La1 P2 Rh3 [C2/m, No. 12] / r2SCAN / lanthanum 5d density of states at the Fermi energy per eV per lanthanum atom: 0.22 / lanthanum 4f density of states at the Fermi energy per eV per lanthanum atom: 0.047 / rhodium 4d density of states at the Fermi energy per eV per rhodium atom: 0.41 / phosphorus 3p density of states at the Fermi energy per eV per phosphorus atom: 0.17
Ca6 Pt1 Sr2 [Fm3̄m, No. 225] / r2SCAN / strontium 4d density of states at the Fermi energy per eV per strontium atom: 0.69 / calcium 3d density of states at the Fermi energy per eV per calcium atom: 0.34 / platinum 5d density of states at the Fermi energy per eV per platinum atom: 0.031
Nd3Pd6Sb5 [Pmmn] / r2SCAN / neodymium 5d density of states at the Fermi energy per eV per neodymium atom: 0.58 / palladium 4d density of states at the Fermi energy per eV per palladium atom: 0.26 / antimony 5s density of states at the Fermi energy per eV per antimony atom: 0.028 / antimony 5p density of states at the Fermi energy per eV per antimony atom: 0.40
Mg2Rh [Pnma] / r2SCAN / rhodium 4d density of states at the Fermi energy per eV per rhodium atom: 0.42
Ir3 Ti4 W1 [I4/mmm, No. 139] / r2SCAN / titanium 3d density of states at the Fermi energy per eV per titanium atom: 0.45 / tungsten 5d density of states at the Fermi energy per eV per tungsten atom: 0.14 / iridium 5d density of states at the Fermi energy per eV per iridium atom: 0.50
Au1 La8 Sn2 [C2/m, No. 12] / r2SCAN / lanthanum 5d density of states at the Fermi energy per eV per lanthanum atom: 1.05 / lanthanum 4f density of states at the Fermi energy per eV per lanthanum atom: 0.12 / gold 5d density of states at the Fermi energy per eV per gold atom: 0.098 / tin 5s density of states at the Fermi energy per eV per tin atom: 0.018 / tin 5p density of states at the Fermi energy per eV per tin atom: 0.20
VPdAu [I4mm] / r2SCAN / vanadium 3d density of states at the Fermi energy per eV per vanadium atom: 0.71 / palladium 4d density of states at the Fermi energy per eV per palladium atom: 0.19 / gold 5d density of states at the Fermi energy per eV per gold atom: 0.086
Ga2 Rh7 Sr3 [R3̄m, No. 166] / r2SCAN / strontium 4d density of states at the Fermi energy per eV per strontium atom: 0.10 / rhodium 4d density of states at the Fermi energy per eV per rhodium atom: 0.49 / gallium 4s density of states at the Fermi energy per eV per gallium atom: 0.025 / gallium 4p density of states at the Fermi energy per eV per gallium atom: 0.12
Ce1 Ni1 Si1 [I4₁md, No. 109] / r2SCAN / cerium 5d density of states at the Fermi energy per eV per cerium atom: 0.67 / cerium 4f density of states at the Fermi energy per eV per cerium atom: 2.16 / nickel 3d density of states at the Fermi energy per eV per nickel atom: 0.47 / silicon 3p density of states at the Fermi energy per eV per silicon atom: 0.43
Cu1 La2 Pd1 [P2₁/m, No. 11] / r2SCAN / lanthanum 5d density of states at the Fermi energy per eV per lanthanum atom: 1.26 / lanthanum 4f density of states at the Fermi energy per eV per lanthanum atom: 0.12 / palladium 4d density of states at the Fermi energy per eV per palladium atom: 0.14 / copper 3d density of states at the Fermi energy per eV per copper atom: 0.075
Al2 Pd1 [Fm3̄m, No. 225] / r2SCAN / palladium 4d density of states at the Fermi energy per eV per palladium atom: 0.15 / aluminum 3p density of states at the Fermi energy per eV per aluminum atom: 0.39
Ba2 Bi1 Ga3 In4 [P4̄m2, No. 115] / r2SCAN / bismuth 6p density of states at the Fermi energy per eV per bismuth atom: 0.23
Li3Pd2Sn [Fddd] / r2SCAN / palladium 4d density of states at the Fermi energy per eV per palladium atom: 0.18 / tin 5s density of states at the Fermi energy per eV per tin atom: 0.076 / tin 5p density of states at the Fermi energy per eV per tin atom: 0.40
C1 Mg1 Zr3 [Cmcm, No. 63] / r2SCAN / zirconium 4d density of states at the Fermi energy per eV per zirconium atom: 1.05 / carbon 2p density of states at the Fermi energy per eV per carbon atom: 0.079
Fe3 Ni2 Rh2 [C2/m, No. 12] / r2SCAN / iron 3d density of states at the Fermi energy per eV per iron atom: 0.58 / nickel 3d density of states at the Fermi energy per eV per nickel atom: 0.84 / rhodium 4d density of states at the Fermi energy per eV per rhodium atom: 0.51
Au2 C1 N1 V4 [P3̄m1, No. 164] / r2SCAN / vanadium 3d density of states at the Fermi energy per eV per vanadium atom: 0.92 / gold 5d density of states at the Fermi energy per eV per gold atom: 0.20 / carbon 2p density of states at the Fermi energy per eV per carbon atom: 0.048 / nitrogen 2p density of states at the Fermi energy per eV per nitrogen atom: 0.083